First-principles data

PBEsol run on low-cristobalite SiO2(101) (single-silanol coverage: 4.9 nm⁻²), band of the antisymmetric Al-C stretch of CH3 bonded to two Al (mixed with the symmetric Al-C stretch of CH3 bonded to Al; one mode per cell) at the reacting site after the step O-SiMe3* + Al2Me6 → O-Al2Me5* + SiMe4 (earlier: SiMe3(NMe2) binds at O-H and loses NMe2 as HNMe2), cell area 1.6 nm² (remark: the product may have lower forms) finished: average length of the bonds undergoing the stretching vibration = 2.039 angstrom